Relaxed structures from a DFT study of Zr at the coincidence interface of Mo(110) with two sheets of graphene

They can include metastable forms and reference structures, such as a clean host or a free molecule. Learned potentials proposed many of the starting structures, and made any amorphous part.

A slab (C88Mo95Zr), relaxed in r2SCAN+rVV10 with the first 60 atoms held:
184
Lattice="1.8149 10.2666 0 -9.9819 5.1333 0 0 0 30.06" pbc="T T F"
C -5.473 10.73 9.573
C -4.086 11.024 9.614
C -4.894 8.398 9.722
C -5.863 9.403 9.737
C -6.438 11.729 9.739
C -3.52 8.694 9.757
C -3.122 10.023 9.778
C -3.699 12.345 9.825
C -6.036 13.057 9.795
C -4.665 13.352 9.801
C -5.284 7.086 10
C -2.564 7.698 10.038
C -6.088 4.4 10.061
C -4.325 6.07 10.112
C -2.96 6.374 10.145
C -7.204 9.109 10.107
C -1.772 10.313 10.148
C -7.791 11.437 10.077
C -6.99 14.052 10.092
C -4.173 2.376 10.19
C -4.732 4.732 10.185
C -8.411 5.111 10.191
C -7.046 5.419 10.156
C -6.639 6.76 10.165
C 1.209 7.289 10.248
C -1.184 7.99 10.241
C -8.188 10.099 10.226
C -3.769 3.719 10.337
C -2.386 4.034 10.342
C 0.403 4.657 10.347
C -1.989 5.363 10.343
C -0.193 6.996 10.321
C -8.987 7.451 10.337
C -7.604 7.77 10.289
C -0.783 9.33 10.274
C -1.373 11.651 10.318
C -8.371 13.76 10.276
C -1.795 1.696 10.385
C 0.005 3.324 10.447
C -0.593 5.658 10.414
C -9.383 6.122 10.379
C 0.618 9.624 10.358
C -0.797 0.695 10.466
C -1.396 3.029 10.454
Mo -7.962 4.524 12.526
Mo -5.227 4.489 12.514
Mo -3.43 7.044 12.519
Mo -6.158 7.075 12.505
Mo -7.042 9.609 12.515
Mo -7.939 12.18 12.54
Mo -2.529 12.222 12.537
Mo -1.604 1.899 12.626
Mo -2.489 4.467 12.597
Mo 0.206 4.518 12.61
Mo -8.897 7.095 12.6
Mo -0.707 7.073 12.592
Mo -4.327 9.641 12.594
Mo -1.64 9.649 12.56
Mo 1.114 9.608 12.603
Mo -5.235 12.199 12.588
C -4.316 9.75 6.495
C -6.672 10.45 6.55
C -5.297 10.758 6.478
C -4.893 12.088 6.54
C -4.719 8.422 6.585
C -1.964 9.052 6.635
C -2.941 10.059 6.559
C -7.649 11.456 6.612
C -3.521 12.393 6.645
C -7.247 12.787 6.631
C -5.873 13.093 6.623
C 0.963 6.017 6.734
C -0.016 7.023 6.742
C -3.74 7.418 6.688
C -2.367 7.723 6.684
C -6.091 8.118 6.68
C 0.385 8.352 6.731
C -7.072 9.124 6.673
C -0.593 9.359 6.732
C -2.54 11.387 6.656
C -8.223 13.791 6.74
C -4.937 3.45 6.794
C -7.288 4.15 6.759
C -5.915 4.457 6.808
C -5.514 5.786 6.833
C -4.141 6.094 6.819
C -1.39 6.719 6.785
C -6.491 6.794 6.815
C -8.438 8.82 6.842
C -0.193 10.685 6.841
C -1.174 11.69 6.831
C -0.635 0.722 6.933
C -3.568 3.757 6.914
C 0.563 4.692 6.856
C -3.164 5.088 6.91
C -8.264 5.155 6.86
C -1.79 5.393 6.904
C -7.862 6.485 6.899
C -8.84 7.492 6.945
C -7.823 15.117 6.855
C -0.232 2.051 7
C -2.589 2.75 6.95
C -1.214 3.057 7.011
C -0.81 4.388 6.96
Mo -6.162 3.216 14.707
Mo -3.447 3.211 14.74
Mo -7.051 5.777 14.7
Mo -4.331 5.79 14.697
Mo -2.511 8.336 14.734
Mo 0.204 8.344 14.737
Mo -7.936 8.356 14.732
Mo -5.225 8.351 14.701
Mo -8.849 10.924 14.735
Mo -6.141 10.929 14.712
Mo -3.436 10.903 14.722
Mo -0.723 10.904 14.747
Mo -7.061 13.488 14.735
Mo -0.7 3.216 14.781
Mo -9.772 5.78 14.767
Mo -1.61 5.782 14.76
Mo -4.334 9.633 16.949
Mo -1.615 1.932 16.978
Mo -7.954 4.498 16.953
Mo -5.247 4.502 16.954
Mo -2.524 4.503 16.966
Mo 0.212 4.497 16.975
Mo -8.861 7.062 16.966
Mo -6.14 7.063 16.953
Mo -3.432 7.064 16.952
Mo -0.696 7.058 16.974
Mo -7.052 9.632 16.961
Mo -1.615 9.626 16.96
Mo 1.107 9.636 16.975
Mo -7.957 12.202 16.958
Mo -5.239 12.196 16.951
Mo -2.52 12.199 16.965
Mo -6.148 3.22 19.183
Mo -3.429 3.219 19.195
Mo -0.702 3.215 19.197
Mo -9.771 5.783 19.193
Mo -7.058 5.783 19.192
Mo -4.328 5.78 19.191
Mo -1.615 5.779 19.192
Mo -7.957 8.345 19.195
Mo -5.239 8.344 19.182
Mo 0.205 8.348 19.191
Mo -2.517 8.352 19.184
Mo -8.869 10.906 19.204
Mo -6.146 10.913 19.184
Mo -3.426 10.916 19.185
Mo -0.702 10.923 19.205
Mo -7.055 13.477 19.184
Mo -1.615 1.924 21.428
Mo -7.952 4.501 21.411
Mo -5.243 4.505 21.412
Mo 0.21 4.506 21.427
Mo -6.143 7.058 21.411
Mo -3.435 7.062 21.41
Mo -0.706 7.069 21.418
Mo -7.046 9.628 21.417
Mo -4.331 9.628 21.41
Mo -1.611 9.627 21.418
Mo 1.117 9.628 21.419
Mo -7.96 12.202 21.418
Mo -5.241 12.202 21.41
Mo -2.526 12.201 21.417
Mo -2.497 4.48 21.455
Mo -8.889 7.083 21.456
Mo -6.156 3.212 23.548
Mo -5.23 8.351 23.548
Mo -2.516 8.353 23.548
Mo -8.867 10.924 23.543
Mo -6.129 10.923 23.545
Mo -3.442 10.906 23.546
Mo -0.704 10.906 23.544
Mo -7.056 13.477 23.549
Mo -3.516 3.209 23.553
Mo -9.756 5.698 23.552
Mo -7.039 5.773 23.561
Mo -4.347 5.79 23.561
Mo -1.631 5.865 23.552
Mo 0.205 8.348 23.552
Mo -7.871 8.354 23.552
Zr -0.702 3.215 23.916

A slab (C88Mo96Zr), relaxed in r2SCAN+rVV10 with the first 60 atoms held:
185
Lattice="1.8149 10.2666 0 -9.9819 5.1333 0 0 0 30.06" pbc="T T F"
C -5.473 10.73 9.573
C -4.086 11.024 9.614
C -4.894 8.398 9.722
C -5.863 9.403 9.737
C -6.438 11.729 9.739
C -3.52 8.694 9.757
C -3.122 10.023 9.778
C -3.699 12.345 9.825
C -6.036 13.057 9.795
C -4.665 13.352 9.801
C -5.284 7.086 10
C -2.564 7.698 10.038
C -6.088 4.4 10.061
C -4.325 6.07 10.112
C -2.96 6.374 10.145
C -7.204 9.109 10.107
C -1.772 10.313 10.148
C -7.791 11.437 10.077
C -6.99 14.052 10.092
C -4.173 2.376 10.19
C -4.732 4.732 10.185
C -8.411 5.111 10.191
C -7.046 5.419 10.156
C -6.639 6.76 10.165
C 1.209 7.289 10.248
C -1.184 7.99 10.241
C -8.188 10.099 10.226
C -3.769 3.719 10.337
C -2.386 4.034 10.342
C 0.403 4.657 10.347
C -1.989 5.363 10.343
C -0.193 6.996 10.321
C -8.987 7.451 10.337
C -7.604 7.77 10.289
C -0.783 9.33 10.274
C -1.373 11.651 10.318
C -8.371 13.76 10.276
C -1.795 1.696 10.385
C 0.005 3.324 10.447
C -0.593 5.658 10.414
C -9.383 6.122 10.379
C 0.618 9.624 10.358
C -0.797 0.695 10.466
C -1.396 3.029 10.454
Mo -7.962 4.524 12.526
Mo -5.227 4.489 12.514
Mo -3.43 7.044 12.519
Mo -6.158 7.075 12.505
Mo -7.042 9.609 12.515
Mo -7.939 12.18 12.54
Mo -2.529 12.222 12.537
Mo -1.604 1.899 12.626
Mo -2.489 4.467 12.597
Mo 0.206 4.518 12.61
Mo -8.897 7.095 12.6
Mo -0.707 7.073 12.592
Mo -4.327 9.641 12.594
Mo -1.64 9.649 12.56
Mo 1.114 9.608 12.603
Mo -5.235 12.199 12.588
Zr 0.065 3.024 5.206
C -4.309 9.496 6.479
C -2.935 9.804 6.512
C -5.29 10.502 6.452
C -4.884 11.837 6.475
C -7.239 12.532 6.546
C -5.862 12.838 6.541
C 0.392 8.098 6.643
C -4.713 8.171 6.611
C -1.96 8.802 6.586
C -6.656 10.196 6.566
C -2.533 11.136 6.61
C -7.641 11.205 6.589
C -3.513 12.142 6.591
C -8.215 13.544 6.635
C -7.276 3.896 6.705
C 0.97 5.769 6.747
C -0.01 6.774 6.719
C -3.735 7.168 6.718
C -2.364 7.472 6.685
C -6.079 7.869 6.744
C -7.05 8.873 6.74
C -0.586 9.111 6.652
C -4.927 3.195 6.769
C -5.906 4.201 6.786
C -8.247 4.895 6.838
C -1.391 6.472 6.815
C -0.189 10.431 6.788
C -1.176 11.436 6.816
C -7.815 14.863 6.781
C -0.627 0.467 6.898
C -3.566 3.5 6.946
C -5.508 5.53 6.86
C -4.132 5.843 6.866
C -7.843 6.216 6.943
C -6.478 6.534 6.873
C -2.595 2.495 6.984
C 0.581 4.456 7.041
C -3.163 4.843 6.976
C -1.794 5.156 6.977
C -8.416 8.577 6.995
C -0.807 4.149 7.102
C -8.824 7.226 7.08
C -0.227 1.783 7.181
C -1.218 2.796 7.168
Mo -6.164 3.215 14.708
Mo -3.447 3.212 14.74
Mo -7.05 5.778 14.701
Mo -4.333 5.789 14.697
Mo -2.513 8.336 14.733
Mo 0.204 8.344 14.741
Mo -7.935 8.355 14.732
Mo -5.224 8.353 14.702
Mo -8.848 10.924 14.735
Mo -6.143 10.929 14.714
Mo -3.435 10.903 14.724
Mo -0.723 10.903 14.747
Mo -7.059 13.488 14.734
Mo -0.7 3.216 14.78
Mo -9.772 5.78 14.768
Mo -1.61 5.783 14.76
Mo -1.616 1.932 16.972
Mo -7.956 4.495 16.957
Mo -5.245 4.502 16.955
Mo -2.526 4.503 16.963
Mo 0.214 4.498 16.97
Mo -8.859 7.061 16.963
Mo -6.141 7.063 16.954
Mo -3.431 7.068 16.955
Mo -0.698 7.061 16.969
Mo -7.048 9.631 16.96
Mo -4.335 9.632 16.953
Mo -1.614 9.628 16.967
Mo 1.109 9.633 16.971
Mo -7.958 12.2 16.964
Mo -5.238 12.198 16.954
Mo -2.525 12.2 16.964
Mo -6.149 3.218 19.192
Mo -3.429 3.216 19.193
Mo -0.702 3.215 19.19
Mo -9.775 5.781 19.191
Mo -7.053 5.782 19.192
Mo -4.333 5.782 19.191
Mo -1.611 5.781 19.19
Mo -7.957 8.348 19.193
Mo -5.238 8.346 19.191
Mo -2.519 8.349 19.189
Mo 0.205 8.348 19.196
Mo -8.866 10.914 19.197
Mo -6.144 10.914 19.19
Mo -3.428 10.916 19.191
Mo -0.706 10.916 19.198
Mo -7.053 13.481 19.19
Mo -1.61 1.931 21.426
Mo -7.961 4.5 21.426
Mo -5.241 4.498 21.426
Mo -2.517 4.497 21.426
Mo 0.205 4.499 21.426
Mo -8.869 7.066 21.427
Mo -6.146 7.065 21.425
Mo -3.425 7.063 21.425
Mo -0.703 7.066 21.427
Mo -7.053 9.629 21.426
Mo -4.331 9.631 21.425
Mo -1.61 9.633 21.427
Mo 1.113 9.631 21.428
Mo -7.961 12.197 21.427
Mo -5.24 12.199 21.425
Mo -2.519 12.2 21.426
Mo -6.148 3.216 23.556
Mo -3.425 3.216 23.554
Mo -0.702 3.215 23.555
Mo -9.777 5.782 23.555
Mo -7.055 5.78 23.555
Mo -4.331 5.783 23.555
Mo -1.61 5.781 23.554
Mo -7.961 8.347 23.554
Mo -5.239 8.348 23.556
Mo -2.519 8.349 23.555
Mo 0.205 8.348 23.555
Mo -8.869 10.914 23.554
Mo -6.145 10.914 23.555
Mo -3.426 10.916 23.555
Mo -0.703 10.916 23.554
Mo -7.053 13.481 23.556

A slab (C88Mo96Zr), relaxed in r2SCAN+rVV10 with the first 60 atoms held:
185
Lattice="1.8149 10.2666 0 -9.9819 5.1333 0 0 0 30.06" pbc="T T F"
C -5.473 10.73 9.573
C -4.086 11.024 9.614
C -4.894 8.398 9.722
C -5.863 9.403 9.737
C -6.438 11.729 9.739
C -3.52 8.694 9.757
C -3.122 10.023 9.778
C -3.699 12.345 9.825
C -6.036 13.057 9.795
C -4.665 13.352 9.801
C -5.284 7.086 10
C -2.564 7.698 10.038
C -6.088 4.4 10.061
C -4.325 6.07 10.112
C -2.96 6.374 10.145
C -7.204 9.109 10.107
C -1.772 10.313 10.148
C -7.791 11.437 10.077
C -6.99 14.052 10.092
C -4.173 2.376 10.19
C -4.732 4.732 10.185
C -8.411 5.111 10.191
C -7.046 5.419 10.156
C -6.639 6.76 10.165
C 1.209 7.289 10.248
C -1.184 7.99 10.241
C -8.188 10.099 10.226
C -3.769 3.719 10.337
C -2.386 4.034 10.342
C 0.403 4.657 10.347
C -1.989 5.363 10.343
C -0.193 6.996 10.321
C -8.987 7.451 10.337
C -7.604 7.77 10.289
C -0.783 9.33 10.274
C -1.373 11.651 10.318
C -8.371 13.76 10.276
C -1.795 1.696 10.385
C 0.005 3.324 10.447
C -0.593 5.658 10.414
C -9.383 6.122 10.379
C 0.618 9.624 10.358
C -0.797 0.695 10.466
C -1.396 3.029 10.454
Mo -7.962 4.524 12.526
Mo -5.227 4.489 12.514
Mo -3.43 7.044 12.519
Mo -6.158 7.075 12.505
Mo -7.042 9.609 12.515
Mo -7.939 12.18 12.54
Mo -2.529 12.222 12.537
Mo -1.604 1.899 12.626
Mo -2.489 4.467 12.597
Mo 0.206 4.518 12.61
Mo -8.897 7.095 12.6
Mo -0.707 7.073 12.592
Mo -4.327 9.641 12.594
Mo -1.64 9.649 12.56
Mo 1.114 9.608 12.603
Mo -5.235 12.199 12.588
Zr -3.827 11.268 4.669
C -5.338 10.796 6.44
C -4.354 9.79 6.547
C -2.971 10.096 6.526
C -6.723 10.495 6.518
C -4.926 12.152 6.539
C -4.755 8.457 6.579
C -1.983 9.086 6.6
C -7.687 11.501 6.58
C -7.283 12.844 6.607
C -5.918 13.158 6.621
C 0.931 6.063 6.718
C -0.047 7.07 6.721
C -3.773 7.46 6.676
C -2.39 7.767 6.667
C -6.129 8.162 6.68
C 0.352 8.4 6.707
C -7.112 9.172 6.674
C -0.622 9.402 6.706
C -2.566 11.446 6.677
C -8.255 13.842 6.728
C -4.969 3.507 6.845
C -7.33 4.203 6.794
C -5.949 4.509 6.841
C -5.547 5.834 6.849
C -4.172 6.142 6.824
C -6.526 6.844 6.828
C -1.417 6.763 6.773
C -0.222 10.738 6.84
C -1.19 11.742 6.848
C -3.558 12.441 6.767
C 0.53 4.741 6.866
C -3.194 5.134 6.927
C -8.302 5.207 6.893
C -1.819 5.439 6.913
C -7.898 6.537 6.93
C -8.473 8.869 6.861
C -7.858 15.167 6.871
C -0.669 0.773 6.954
C -0.264 2.1 7.041
C -2.613 2.799 7.002
C -3.596 3.809 6.956
C -0.841 4.439 6.985
C -8.872 7.541 6.979
C -1.243 3.107 7.056
Mo -6.163 3.215 14.708
Mo -3.447 3.212 14.74
Mo -7.05 5.778 14.701
Mo -4.333 5.789 14.697
Mo -2.513 8.336 14.733
Mo 0.204 8.344 14.741
Mo -7.935 8.355 14.732
Mo -5.224 8.352 14.702
Mo -8.848 10.924 14.735
Mo -6.143 10.929 14.714
Mo -3.435 10.903 14.724
Mo -0.723 10.904 14.747
Mo -7.059 13.487 14.734
Mo -0.7 3.216 14.78
Mo -9.772 5.78 14.768
Mo -1.61 5.782 14.761
Mo -1.616 1.932 16.972
Mo -7.956 4.495 16.957
Mo -5.245 4.502 16.955
Mo -2.526 4.503 16.963
Mo 0.214 4.498 16.97
Mo -8.859 7.061 16.963
Mo -6.141 7.063 16.954
Mo -3.431 7.068 16.955
Mo -0.698 7.061 16.969
Mo -7.048 9.631 16.96
Mo -4.335 9.632 16.953
Mo -1.614 9.628 16.967
Mo 1.109 9.633 16.971
Mo -7.958 12.2 16.964
Mo -5.238 12.198 16.955
Mo -2.525 12.2 16.964
Mo -6.149 3.218 19.192
Mo -3.429 3.216 19.193
Mo -0.702 3.215 19.19
Mo -9.775 5.781 19.191
Mo -7.053 5.782 19.192
Mo -4.333 5.782 19.191
Mo -1.611 5.781 19.19
Mo -7.957 8.348 19.193
Mo -5.238 8.346 19.191
Mo -2.519 8.349 19.189
Mo 0.205 8.348 19.196
Mo -8.866 10.914 19.197
Mo -6.144 10.914 19.19
Mo -3.428 10.916 19.191
Mo -0.706 10.916 19.198
Mo -7.052 13.481 19.19
Mo -1.61 1.931 21.426
Mo -7.961 4.5 21.426
Mo -5.241 4.498 21.426
Mo -2.517 4.497 21.426
Mo 0.205 4.499 21.426
Mo -8.869 7.066 21.427
Mo -6.146 7.065 21.425
Mo -3.425 7.063 21.426
Mo -0.703 7.066 21.428
Mo -7.053 9.629 21.426
Mo -4.331 9.631 21.425
Mo -1.61 9.633 21.427
Mo 1.113 9.631 21.428
Mo -7.961 12.197 21.427
Mo -5.24 12.199 21.425
Mo -2.519 12.2 21.426
Mo -6.148 3.216 23.556
Mo -3.425 3.216 23.554
Mo -0.702 3.215 23.555
Mo -9.777 5.782 23.555
Mo -7.055 5.78 23.555
Mo -4.331 5.783 23.555
Mo -1.61 5.781 23.554
Mo -7.961 8.347 23.554
Mo -5.239 8.348 23.556
Mo -2.519 8.35 23.555
Mo 0.205 8.348 23.555
Mo -8.869 10.914 23.554
Mo -6.145 10.914 23.555
Mo -3.426 10.916 23.555
Mo -0.703 10.916 23.554
Mo -7.053 13.481 23.556

A slab (C88Mo96Zr), relaxed in r2SCAN+rVV10 with the first 60 atoms held:
185
Lattice="1.8149 10.2666 0 -9.9819 5.1333 0 0 0 30.06" pbc="T T F"
C -5.473 10.73 9.573
C -4.086 11.024 9.614
C -4.894 8.398 9.722
C -5.863 9.403 9.737
C -6.438 11.729 9.739
C -3.52 8.694 9.757
C -3.122 10.023 9.778
C -3.699 12.345 9.825
C -6.036 13.057 9.795
C -4.665 13.352 9.801
C -5.284 7.086 10
C -2.564 7.698 10.038
C -6.088 4.4 10.061
C -4.325 6.07 10.112
C -2.96 6.374 10.145
C -7.204 9.109 10.107
C -1.772 10.313 10.148
C -7.791 11.437 10.077
C -6.99 14.052 10.092
C -4.173 2.376 10.19
C -4.732 4.732 10.185
C -8.411 5.111 10.191
C -7.046 5.419 10.156
C -6.639 6.76 10.165
C 1.209 7.289 10.248
C -1.184 7.99 10.241
C -8.188 10.099 10.226
C -3.769 3.719 10.337
C -2.386 4.034 10.342
C 0.403 4.657 10.347
C -1.989 5.363 10.343
C -0.193 6.996 10.321
C -8.987 7.451 10.337
C -7.604 7.77 10.289
C -0.783 9.33 10.274
C -1.373 11.651 10.318
C -8.371 13.76 10.276
C -1.795 1.696 10.385
C 0.005 3.324 10.447
C -0.593 5.658 10.414
C -9.383 6.122 10.379
C 0.618 9.624 10.358
C -0.797 0.695 10.466
C -1.396 3.029 10.454
Mo -7.962 4.524 12.526
Mo -5.227 4.489 12.514
Mo -3.43 7.044 12.519
Mo -6.158 7.075 12.505
Mo -7.042 9.609 12.515
Mo -7.939 12.18 12.54
Mo -2.529 12.222 12.537
Mo -1.604 1.899 12.626
Mo -2.489 4.467 12.597
Mo 0.206 4.518 12.61
Mo -8.897 7.095 12.6
Mo -0.707 7.073 12.592
Mo -4.327 9.641 12.594
Mo -1.64 9.649 12.56
Mo 1.114 9.608 12.603
Mo -5.235 12.199 12.588
Zr -3.354 8.53 4.713
C -4.365 9.72 6.471
C -6.723 10.413 6.536
C -5.358 10.73 6.455
C -4.949 12.051 6.528
C -4.775 8.367 6.595
C -2.004 9.02 6.613
C -2.989 10.027 6.619
C -7.696 11.415 6.599
C -3.567 12.357 6.633
C -7.296 12.747 6.618
C -5.925 13.055 6.614
C 0.914 5.973 6.731
C -0.061 6.974 6.726
C -2.414 7.667 6.692
C -6.157 8.072 6.696
C 0.342 8.314 6.704
C -7.124 9.077 6.677
C -0.623 9.32 6.702
C -2.585 11.357 6.653
C -8.271 13.752 6.728
C -4.985 3.409 6.791
C -7.339 4.112 6.761
C -5.965 4.417 6.813
C -1.425 6.661 6.786
C -3.792 7.376 6.801
C -0.233 10.642 6.842
C -1.218 11.653 6.833
C -0.68 0.679 6.947
C -3.614 3.715 6.925
C 0.517 4.648 6.873
C -3.211 5.041 6.942
C -8.312 5.111 6.878
C -1.828 5.347 6.941
C -5.565 5.741 6.862
C -4.19 6.042 6.862
C -7.912 6.442 6.936
C -6.546 6.752 6.857
C -8.485 8.775 6.863
C -7.87 15.074 6.861
C -0.28 2.009 7.028
C -2.633 2.707 6.962
C -1.257 3.012 7.038
C -0.851 4.343 6.991
C -8.888 7.45 6.979
Mo -6.163 3.215 14.708
Mo -3.447 3.212 14.74
Mo -7.05 5.778 14.701
Mo -4.333 5.789 14.698
Mo -2.513 8.336 14.732
Mo 0.204 8.344 14.741
Mo -7.935 8.355 14.732
Mo -5.224 8.352 14.702
Mo -8.848 10.924 14.735
Mo -6.143 10.929 14.714
Mo -3.435 10.903 14.724
Mo -0.723 10.904 14.747
Mo -7.059 13.487 14.734
Mo -0.7 3.216 14.78
Mo -9.772 5.78 14.768
Mo -1.61 5.782 14.761
Mo -1.616 1.932 16.972
Mo -7.956 4.495 16.957
Mo -5.245 4.502 16.955
Mo -2.526 4.503 16.963
Mo 0.214 4.498 16.97
Mo -8.859 7.061 16.963
Mo -6.141 7.063 16.954
Mo -3.431 7.068 16.955
Mo -0.698 7.061 16.969
Mo -7.048 9.631 16.96
Mo -4.335 9.632 16.953
Mo -1.614 9.628 16.967
Mo 1.109 9.633 16.971
Mo -7.958 12.2 16.964
Mo -5.238 12.198 16.955
Mo -2.525 12.2 16.964
Mo -6.149 3.218 19.192
Mo -3.429 3.216 19.193
Mo -0.702 3.215 19.19
Mo -9.775 5.781 19.191
Mo -7.053 5.782 19.192
Mo -4.333 5.782 19.191
Mo -1.611 5.781 19.19
Mo -7.957 8.348 19.193
Mo -5.238 8.346 19.191
Mo -2.519 8.349 19.189
Mo 0.205 8.348 19.196
Mo -8.866 10.914 19.197
Mo -6.144 10.914 19.19
Mo -3.428 10.916 19.191
Mo -0.706 10.916 19.198
Mo -7.053 13.481 19.19
Mo -1.61 1.931 21.426
Mo -7.961 4.5 21.426
Mo -5.241 4.498 21.426
Mo -2.517 4.497 21.426
Mo 0.205 4.499 21.426
Mo -8.869 7.066 21.427
Mo -6.146 7.065 21.425
Mo -3.425 7.063 21.425
Mo -0.703 7.066 21.428
Mo -7.053 9.629 21.426
Mo -4.331 9.631 21.425
Mo -1.61 9.633 21.427
Mo 1.113 9.631 21.428
Mo -7.961 12.197 21.427
Mo -5.24 12.199 21.425
Mo -2.519 12.2 21.426
Mo -6.148 3.216 23.556
Mo -3.425 3.216 23.554
Mo -0.702 3.215 23.555
Mo -9.777 5.782 23.555
Mo -7.055 5.78 23.555
Mo -4.331 5.783 23.555
Mo -1.61 5.781 23.554
Mo -7.961 8.347 23.554
Mo -5.239 8.348 23.556
Mo -2.519 8.35 23.555
Mo 0.205 8.348 23.555
Mo -8.869 10.914 23.554
Mo -6.145 10.914 23.555
Mo -3.426 10.916 23.555
Mo -0.703 10.916 23.554
Mo -7.053 13.481 23.556

A slab (C88Mo96Zr), relaxed in r2SCAN+rVV10 with the first 60 atoms held:
185
Lattice="1.8149 10.2666 0 -9.9819 5.1333 0 0 0 30.06" pbc="T T F"
C -5.473 10.73 9.573
C -4.086 11.024 9.614
C -4.894 8.398 9.722
C -5.863 9.403 9.737
C -6.438 11.729 9.739
C -3.52 8.694 9.757
C -3.122 10.023 9.778
C -3.699 12.345 9.825
C -6.036 13.057 9.795
C -4.665 13.352 9.801
C -5.284 7.086 10
C -2.564 7.698 10.038
C -6.088 4.4 10.061
C -4.325 6.07 10.112
C -2.96 6.374 10.145
C -7.204 9.109 10.107
C -1.772 10.313 10.148
C -7.791 11.437 10.077
C -6.99 14.052 10.092
C -4.173 2.376 10.19
C -4.732 4.732 10.185
C -8.411 5.111 10.191
C -7.046 5.419 10.156
C -6.639 6.76 10.165
C 1.209 7.289 10.248
C -1.184 7.99 10.241
C -8.188 10.099 10.226
C -3.769 3.719 10.337
C -2.386 4.034 10.342
C 0.403 4.657 10.347
C -1.989 5.363 10.343
C -0.193 6.996 10.321
C -8.987 7.451 10.337
C -7.604 7.77 10.289
C -0.783 9.33 10.274
C -1.373 11.651 10.318
C -8.371 13.76 10.276
C -1.795 1.696 10.385
C 0.005 3.324 10.447
C -0.593 5.658 10.414
C -9.383 6.122 10.379
C 0.618 9.624 10.358
C -0.797 0.695 10.466
C -1.396 3.029 10.454
Mo -7.962 4.524 12.526
Mo -5.227 4.489 12.514
Mo -3.43 7.044 12.519
Mo -6.158 7.075 12.505
Mo -7.042 9.609 12.515
Mo -7.939 12.18 12.54
Mo -2.529 12.222 12.537
Mo -1.604 1.899 12.626
Mo -2.489 4.467 12.597
Mo 0.206 4.518 12.61
Mo -8.897 7.095 12.6
Mo -0.707 7.073 12.592
Mo -4.327 9.641 12.594
Mo -1.64 9.649 12.56
Mo 1.114 9.608 12.603
Mo -5.235 12.199 12.588
Zr -7.625 8.389 5.027
C -4.22 10.64 6.443
C -5.206 11.653 6.442
C -4.616 9.309 6.508
C -2.851 10.948 6.527
C -6.584 11.349 6.498
C -3.649 8.308 6.604
C -2.278 8.612 6.588
C -5.996 9.01 6.648
C -1.874 9.942 6.574
C -7.561 12.354 6.557
C -4.804 12.978 6.551
C -7.159 13.68 6.613
C -5.783 13.987 6.645
C -5.246 3.01 6.688
C 1.041 6.909 6.67
C -1.303 7.607 6.693
C 0.067 7.915 6.661
C 0.471 9.247 6.683
C -6.977 10.024 6.703
C -0.506 10.248 6.706
C -2.453 12.275 6.681
C -8.136 14.687 6.737
C -7.198 5.037 6.824
C 0.637 5.594 6.82
C -1.7 6.283 6.848
C -4.048 6.975 6.774
C -1.925 1.304 6.885
C -2.905 2.309 6.88
C -4.845 4.332 6.856
C -3.477 4.643 6.942
C -5.816 5.338 6.885
C -9.556 5.737 6.919
C -8.175 6.044 6.941
C -3.076 5.975 6.879
C -5.41 6.66 6.856
C -6.395 7.673 6.882
C -8.355 9.718 6.857
C -0.561 1.606 7.025
C -2.501 3.636 6.994
C -0.726 5.285 6.951
C -0.161 2.939 7.086
C -1.13 3.945 7.055
C -7.763 7.374 7.126
C -8.756 8.379 7.084
Mo -6.164 3.215 14.708
Mo -3.447 3.212 14.74
Mo -7.05 5.778 14.701
Mo -4.333 5.789 14.698
Mo -2.513 8.336 14.733
Mo 0.204 8.344 14.741
Mo -7.935 8.355 14.732
Mo -5.224 8.352 14.702
Mo -8.848 10.924 14.735
Mo -6.143 10.929 14.714
Mo -3.435 10.903 14.725
Mo -0.723 10.903 14.747
Mo -7.059 13.487 14.734
Mo -0.7 3.216 14.78
Mo -9.772 5.779 14.768
Mo -1.611 5.782 14.761
Mo -1.616 1.932 16.973
Mo -7.956 4.495 16.957
Mo -5.245 4.502 16.955
Mo -2.526 4.503 16.963
Mo 0.214 4.497 16.97
Mo -8.859 7.061 16.963
Mo -6.141 7.063 16.954
Mo -3.431 7.068 16.955
Mo -0.698 7.061 16.969
Mo -7.048 9.631 16.96
Mo -4.335 9.632 16.953
Mo -1.615 9.628 16.967
Mo 1.109 9.633 16.971
Mo -7.958 12.2 16.964
Mo -5.238 12.198 16.955
Mo -2.525 12.2 16.964
Mo -6.149 3.217 19.192
Mo -3.429 3.216 19.193
Mo -0.702 3.215 19.19
Mo -9.775 5.781 19.191
Mo -7.053 5.782 19.192
Mo -4.333 5.782 19.191
Mo -1.611 5.781 19.19
Mo -7.957 8.348 19.193
Mo -5.238 8.346 19.191
Mo -2.52 8.349 19.189
Mo 0.205 8.348 19.197
Mo -8.866 10.914 19.197
Mo -6.144 10.914 19.19
Mo -3.428 10.916 19.191
Mo -0.706 10.915 19.198
Mo -7.053 13.481 19.19
Mo -1.61 1.931 21.426
Mo -7.962 4.5 21.426
Mo -5.241 4.498 21.426
Mo -2.518 4.497 21.426
Mo 0.205 4.499 21.426
Mo -8.869 7.066 21.427
Mo -6.146 7.065 21.425
Mo -3.425 7.063 21.426
Mo -0.703 7.066 21.428
Mo -7.053 9.629 21.426
Mo -4.331 9.631 21.425
Mo -1.611 9.633 21.427
Mo 1.113 9.63 21.428
Mo -7.961 12.197 21.427
Mo -5.24 12.199 21.425
Mo -2.519 12.2 21.426
Mo -6.148 3.216 23.556
Mo -3.425 3.216 23.554
Mo -0.702 3.215 23.555
Mo -9.777 5.782 23.555
Mo -7.055 5.78 23.556
Mo -4.331 5.783 23.555
Mo -1.61 5.781 23.554
Mo -7.961 8.347 23.554
Mo -5.239 8.348 23.556
Mo -2.519 8.349 23.555
Mo 0.205 8.348 23.555
Mo -8.869 10.913 23.554
Mo -6.145 10.914 23.555
Mo -3.426 10.915 23.555
Mo -0.703 10.916 23.554
Mo -7.053 13.48 23.556
